First-principles data

Crystal  Symmetry  Case  Method  Result
CdO  -  slab model of the (110) surface, ca. 11 Å thick, outermost cadmium exchanged for magnesium  LDA  calculated smallest valence-to-conduction band gap at the same k-point 1.157 eV
In3Hg2Li3S8  P-4, tetragonal  -  PBEsol  electron band mass 0.20 mₑ
Ru3IrCu2Al6  P4/mmm  neutral Al vacancy (next to 6 Al and 8 Ru), 48-atom cell  r2SCAN  DOS near EF (about ±0.4 eV) 0.540 states/eV per atom
Ni2AgAl3  P4/mmm  neutral N interstitial, 24-atom cell  r2SCAN  DOS near EF (about ±0.4 eV) 0.357 states/eV per atom